DFT results

CaIrIn4 (Pmma) was studied in r2SCAN, where its bulk elastic modulus equals 73 GPa. CoCu2Ga6 (Immm) was studied in r2SCAN, where its bulk elastic modulus equals 107 GPa. Within r2SCAN, α-plumbic oxide (Pbcn) is found to have a bulk elastic modulus of 125 GPa. As measured, it has a bulk modulus of 141 GPa (II). TiCuSi (Pnma) was studied in r2SCAN, where its bulk elastic modulus equals 162 GPa. Within r2SCAN, YIrSb (Pnma) is found to have a bulk elastic modulus of 136 GPa. Within r2SCAN, Ni4SiP3 (Pm) (without spin polarization) is found to have a bulk elastic modulus of 160 GPa. Within r2SCAN, Fe2CoNi (Fm-3m) is found to have a bulk elastic modulus of 188 GPa. Na3Ag2Au7 (R-3m) was studied in r2SCAN, where its bulk elastic modulus equals 85 GPa. Within r2SCAN, CaYRh4Ge4 (P4/mmm) is found to have a bulk elastic modulus of 128 GPa. BaRu2Sn2 (Fddd) was studied in r2SCAN, where its bulk elastic modulus equals 76 GPa. Within r2SCAN, Hf5Ga3 (P63/mcm) (without spin polarization) is found to have a bulk elastic modulus of 128 GPa. Re3Rh (P63/mmc) was studied in r2SCAN, where its bulk elastic modulus equals 355 GPa. Within r2SCAN, SrZn2 (P6/mmm) is found to have a bulk elastic modulus of 39 GPa. Within PBE, Mg4Au5Sn4 (P-43m) is found to have a bulk elastic modulus of 67 GPa. Within r2SCAN+rVV10, TlGa2F9 (P321) is found to have a bulk elastic modulus of 49 GPa. LaPO (P21/m) was studied in r2SCAN, where its bulk elastic modulus equals 77 GPa. Within r2SCAN+rVV10, SrZnB4 (Cmmm) is found to have a bulk elastic modulus of 136 GPa. LuFe2Ge2 (I4/mmm) was studied in r2SCAN, where its bulk elastic modulus equals 117 GPa. Within r2SCAN, BaMg2P2 (P-3m1) is found to have a bulk elastic modulus of 55 GPa. SbAs2 (P-3m1) was studied in r2SCAN, where its bulk elastic modulus equals 34 GPa. Within r2SCAN, RbWN2 (Fd-3m) is found to have a bulk elastic modulus of 123 GPa. Within r2SCAN, Nb2CBi2 (P-3m1) is found to have a bulk elastic modulus of 38 GPa. Within r2SCAN, Ni2MnGa (I4/mmm) is found to have a bulk elastic modulus of 166 GPa. Measurements on Ni2MnGa (L2_1, Fm-3m) find a bulk modulus of 146 GPa. Within r2SCAN+rVV10, TlAlAs2O6 (P21) is found to have a bulk elastic modulus of 30 GPa.